Simulation summary

normal-density SiO$_{2}$ continuous random network generated by bond switching, one H2 molecule, site of lowest insertion energy in one supercell, nearest atom of the unperturbed glass 3.09 Å from its center, tightest contact H–O 2.74 Å, thermal motion neglected | r2SCAN+rVV10 (remark: the glass is a bond-switching model) | harmonic wavenumber of the guest with the glass held still (highest mode) 4350 cm-1 | harmonic wavenumber of the guest with the glass held still (2nd highest mode) 220 cm-1 | harmonic wavenumber of the guest with the glass held still (3rd highest mode) 190 cm-1 | harmonic wavenumber of the guest with the glass held still (4th highest mode) 170 cm-1